Calculated properties

When Al5RhRuSi (P-6m2, #187) is calculated with r2SCAN, the formation energy from the elements is -0.59 eV per atom.
When SnNiO3 (R-3, #148) is calculated with r2SCAN+U, the formation energy from the elements is -1.62 eV per atom.
We ran r2SCAN on Ho2CsTe3 (P-3m1, #164) and found that its formation energy from the elements is -1.59 eV per atom.
When Rh3Te4 (P63/mmc) is calculated with vdW-DF-cx, the formation energy from the elements is -0.32 eV per atom.
When Ge3Te2Se (Cmc21) is calculated with r2SCAN+rVV10, the formation energy from the elements is -0.05 eV per atom.
When Sn3Ir2Rh (Amm2, #38) is calculated with r2SCAN, the formation energy from the elements is -0.33 eV per atom.
When murdochite-type MnMg6O8 is calculated with r2SCAN+U, the formation energy from the elements is -2.85 eV per atom.
We ran r2SCAN on NiCo3Si4 (R3, #146) and found that its formation energy from the elements is -0.47 eV per atom.